Calculated properties

Calculations on a P-on-Si substitution in ZrSiO4 (zirconium orthosilicate) in I4_1/amd, tetragonal (N↑ − N↓ equivalent to 1 μB at q = -2 and 0 μB at q = -3, higher-lying local minimum at q = -3) with r²SCAN (remark: one charge is never the lowest (negative U); one charge would lose its carrier to a band; from an extrapolated curve; such barriers missed their lab check, and real ones can be far lower) yield an activation barrier for capture of an electron at charge -2, Marcus model of 0.31 eV. With HSE, we obtain for the Sb–Si complex (Sb_Si–Si_i) in diamond cubic elemental silicon in Fd-3m, cubic (N↑ − N↓ equivalent to 0 μB at q = +3 and 1 μB at q = +2, higher-lying local minimum at q = +2) (remark: the pair isn't bound at some charges; the carrier changes its orbital on the way; such barriers missed their lab check, and real ones can be far lower) an activation barrier for capture of an electron at charge +3, Marcus model of 0.32 eV, a height of the crossing point above the initial-state minimum in the configuration coordinate diagram, hole capture at q = +2 of 0.00 eV and a Marcus hole-capture barrier, q = +2 of 0.00 eV. Calculations on the Ca–vacancy complex (Ca_Ga–Vac_Ga) in beta-gallia (Ga sites: CN = 4 to O, d_avg = 1.84 Å, and CN = 6 to O, d_avg = 2.00 Å, M = 1 μB (q = -1), 0 μB (q = -2)) with r²SCAN (remark: one charge is never the lowest (negative U); the carrier changes its orbital on the way; the host also self-traps holes; such barriers missed their lab check, and real ones can be far lower) yield a Marcus hole-capture barrier, q = -2 of 0.01 eV. Calculations on a C-on-O substitution in tetragonal rutile stannic oxide (N↑ − N↓ equivalent to 1 μB at q = +5 and 0 μB at q = +4, higher-lying local minimum at q = +4) with r²SCAN (remark: it has rearranged away from the named sites; one charge is never the lowest (negative U); the same atoms are lower as another defect; an unsure charge correction; from an extrapolated curve; such barriers missed their lab check, and real ones can be far lower) yield an activation barrier for capture of an electron at charge +5, Marcus model of 0.15 eV and a Marcus hole-capture barrier, q = +4 of 0.05 eV. With r²SCAN, we obtain for a Sb-on-La substitution in hexagonal lanthanum(III) oxide (net magnetization 1 μB (q = +1), 0 μB (q = 0)) (remark: one charge is never the lowest (negative U); the host also self-traps holes; such barriers missed their lab check, and real ones can be far lower) a Marcus hole-capture barrier, q = 0 of 0.00 eV. With HSE, we obtain for Fe on Zr's site in monoclinic ZrO2 in P21/c (net spin 5 μB at charge +1 and 4 μB at charge 0) (remark: the spin is unsure; other motions may carry the capture; from an extrapolated curve; such barriers missed their lab check, and real ones can be far lower) an activation barrier for capture of an electron at charge +1, Marcus model of 2.28 eV. Calculations on an Ir-on-Zn substitution in zincite (zinc(II) oxide) (net magnetization 0 μB (q = +3), 1 μB (q = +2)) with HISS (remark: the carrier changes its orbital on the way; such barriers missed their lab check, and real ones can be far lower) yield an activation barrier for capture of an electron at charge +3, Marcus model of 0.27 eV, a height of the crossing point above the initial-state minimum in the configuration coordinate diagram, hole capture at q = +2 of 0.01 eV and a Marcus hole-capture barrier, q = +2 of 0.01 eV. With r²SCAN, we obtain for the O–H complex (O_N–H_i) in β-trisilicon tetranitride (on N bonded to 3 Si at 1.74 Å on average, magnetization 0 μB per cell at charge -2 and 1 μB per cell at charge -3, not the lowest-energy form at charge -2) (remark: it has rearranged away from the named sites; one charge is never the lowest (negative U); the pair isn't bound at some charges; from an extrapolated curve; such barriers missed their lab check, and real ones can be far lower) an activation barrier for capture of an electron at charge -2, Marcus model of 0.23 eV. Calculations on a Tc-on-Mg substitution in MgO (magnesia) in Fm-3m, cubic (net magnetization 3 μB (q = +2), 2 μB (q = +1)) with r²SCAN (remark: such barriers missed their lab check, and real ones can be far lower) yield an activation barrier for capture of an electron at charge +2, Marcus model of 1.10 eV, a height of the crossing point above the initial-state minimum in the configuration coordinate diagram, hole capture at q = +1 of 0.35 eV and a Marcus hole-capture barrier, q = +1 of 0.33 eV. With HSE, we obtain for the P–vacancy complex (P_Si–Vac_Si) in alpha-quartz silicon dioxide (net magnetization 2 μB (q = +1), 1 μB (q = 0)) (remark: one vibration describes it poorly; such barriers missed their lab check, and real ones can be far lower) an activation barrier for capture of an electron at charge +1, Marcus model of 0.28 eV, a height of the crossing point above the initial-state minimum in the configuration coordinate diagram, hole capture at q = 0 of 0.03 eV and a Marcus hole-capture barrier, q = 0 of 0.06 eV. With DD-r2SCAN, we obtain for a Sb-on-Ga substitution in cubic gallium(III) phosphide (net magnetization 1 μB (q = +1), 0 μB (q = 0)) (remark: other motions may carry the capture; such barriers missed their lab check, and real ones can be far lower) an activation barrier for capture of an electron at charge +1, Marcus model of 0.44 eV. With HSE, we obtain for a Ge-on-Zn substitution in zinc blende ZnS (net magnetization 0 μB (q = +2), 1 μB (q = +1)) (remark: such barriers missed their lab check, and real ones can be far lower) an activation barrier for capture of an electron at charge +2, Marcus model of 0.25 eV, a height of the crossing point above the initial-state minimum in the configuration coordinate diagram, hole capture at q = +1 of 0.29 eV and a Marcus hole-capture barrier, q = +1 of 0.22 eV.